compound  space group  system  functional  substitutional energy [eV]
tetragonal PH₄I  P4/nmm  tin incorporated on the phosphorus sublattice (SnP), substituted fraction x = 1/8  rVV10  3.08